reaction Ti(N(CH3)2)2N* → Ti(N(CH3)2)2* + N* on N/Ti-terminated TiN(100); rev-vdW-DF2 (remark: this method puts whole depositions too far uphill); reaction energy (each species adsorbed separately): 2.90 eV